| crystal | symmetry | case | method | result |
|---|---|---|---|---|
| Sc2Fe3Si | #194 | - | DFT (PBEsol) | atomic volume 13.5 Å³/atom |
| Mg2Cd3HgS6 | #8 | neutral Hg_Mg (site 2 of 2), 36-atom cell, from the pure elements | MACE-MPA-0+D3(BJ) (machine-learned potential) | E_f 2.62 eV |
| LaCu2P2 | #164 | (10-11) facet, 12.1 Å film | PET-OMAD-S (machine-learned potential) | γ_surf 0.59 J/m2 |
| Co2Pt3Ni | P-3m1 | (0001) surface, 6.4 Å film | DFT (PBEsol) | γ_surf 1.49 J/m2 |